DFT results

ScCu2AlO4 (space group #164)
functional: WC
remark: doubtful
hole mass (harmonic mean over directions): 1.607 m_e

RhCo (space group #166)
functional: GGA-PBEsol
magnetic moment: 1.1 μB/atom

monoclinic Na2CO3, +3% (001) biaxial strain, out-of-plane dimension fixed
functional: DFT-LDA
electron effective mass: 0.61 m_e

LiTiCo6C2 (space group #123)
functional: MACE-MPA-0 (machine-learned potential)
lowest optical phonon at the zone centre (negative if imaginary): 77.58 cm⁻¹

enargite-type Cu3PS4
functional: PBE+D3
remark: doubtful: it includes the strain energy of another functional's geometry
formation energy: -0.4 eV/atom

ordered Ga0.5Al0.5P (space group #115), +1% equibiaxial strain in (001)
functional: GGA-PBE
remark: doubtful
electron effective mass: 0.29 m_e

GeAs2S2Te2 (space group #119)
functional: RPBE
remark: doubtful
density of states within about 0.2 eV of the Fermi level: 0.321 states/eV per atom

YGa2 (space group #191)
functional: GGA-PBE
bulk modulus: 72 GPa

GaAl2N3 (space group P63mc), +3.6% shear strain between [1-100] and [0001]
functional: GGA-PBE
hole mass (harmonic mean over directions): 0.786 m_e
energy relative to the unstrained cell: 4.505 meV/atom
shear stress: 3.629 GPa

ordered In0.75Al0.25P0.5As0.5 (space group #25)
functional: GGA-PBEsol
lowest optical phonon at the zone centre (negative if imaginary): 52.09 cm⁻¹

Gd2Ni3GeSi (space group #14)
functional: PBE+U
largest spin moment on one atom: 6.960 μB

C14 Be2Fe (space group #194)
functional: PET-OMat-S (machine-learned potential)
formation energy: -0.3 eV/atom

TaWMoP3 (space group #38), uniaxially strained by -1.2% along [100]
functional: GGA-PBE
calculated band gap: 0.0 eV

ordered W0.75Mo0.25SSe (space group #8), +0.8% equibiaxial strain in (100)
functional: GFN1-xTB (tight binding)
volume: 18 Å³/atom

CaMg2PBi (space group P3m1), +2.4% biaxial strain in the (11-20) plane
functional: WC
remark: doubtful
electron effective mass: 0.11 m_e

NaLaTi2O6 (space group #121), +2.4% equibiaxial strain in (100)
functional: GGA-PBE
lattice constant c: 8.064 Å
density: 4.838 g/cm³
mean distance to the nearest neighbour: 2.093 Å
shortest distance from Ti to its first shell of neighbours: 1.965 Å
longest distance from Ti to its first shell of neighbours: 2.033 Å
strain normal to the (100) plane: -1.797 %

SiSn (space group P63mc)
functional: HSE
calculated smallest direct gap: 0.665 eV

Cu2NCl (space group C2)
functional: PET-MAD-S 1.6 (machine-learned potential)
volume: 14 Å³/atom

NiCu3 (space group #221)
functional: GGA-PBE
lowest optical phonon at the zone centre (negative if imaginary): 172.2 cm⁻¹

WSiC2 (space group P63mc)
functional: GGA-PBEsol
lowest optical phonon at the zone centre (negative if imaginary): 57.50 cm⁻¹

PbCuOS (space group #47)
functional: LDA+U
calculated band gap: 0.0 eV

VMoSTe3 (space group #156)
functional: GGA-PBE
magnetic moment: 0.2 μB/atom

BaAl2SnO6 (space group P4/mmm)
functional: r²SCAN
formation energy: -2.4 eV/atom

Pd3Ag3Sn2 (space group #25)
functional: DFT-LDA
density: 11.23 g/cm³
mean distance to the nearest neighbour: 2.814 Å
lattice constant a: 4.577 Å
lattice constant b: 5.771 Å
lattice constant c: 4.928 Å
mean distance from the Pd site to its 12 nearest neighbours: 2.843 Å

Au2BiAsO8 (space group #5), uniaxially strained by +3% along [100]
functional: GGA-PBE
longest distance from As to its first shell of neighbours: 1.866 Å
mean transverse strain: -1.640 %

PbWS4 (space group #88)
functional: GGA-PBEsol
electron effective mass: 2.01 m_e

ordered Si2.5Ge0.5P4 (space group #6)
functional: PET-OMAD-S (machine-learned potential)
lowest optical phonon at the zone centre (negative if imaginary): -161.5 cm⁻¹

In4Al2P3As3 (space group #156)
functional: RPBE
hole mass (harmonic mean over directions): 0.157 m_e

AlAsO4 (space group #82)
functional: TPSS
formation energy: -2.0 eV/atom
measured: AlAsO4 (P3121): formation enthalpy = -1431.1 kJ/mol (298.15 K)

Sr2RuNbO6 (space group #12), uniaxially strained by -1% along [010]
functional: GGA-PBEsol
longest distance from Nb to its first shell of neighbours: 1.978 Å
mean transverse strain: 0.312 %

ZrAg2 (space group #139)
functional: PET-OMAD-S (machine-learned potential)
remark: without LO-TO splitting
highest zone-center phonon: 197 cm-1

InBPSb (space group #156)
functional: LAK
remark: doubtful: it includes the strain energy of another functional's geometry
formation energy: 0.1 eV/atom